crystal	space group	system	theory	result
Sr3Cr2Si3O12	#230	temperature: 600	Boltzmann equation in r²SCAN+U	average frequency-normalised phonon broadening at 600 K from r2SCAN+U Boltzmann transport calculations 2.02 %
Mg2Cr3VO8	#166	temperature: 600	Boltzmann equation in r²SCAN+U	average frequency-normalised phonon broadening at 600 K from r2SCAN+U Boltzmann transport calculations 1.40 %; κC/(κP + κC) at T = 600 K (r2SCAN+U phonon BTE) 3.79 %
Y3Al3Cr2O12	#230	-	Boltzmann equation in r²SCAN+U	average frequency-normalised phonon broadening at 600 K from r2SCAN+U Boltzmann transport calculations 2.44 %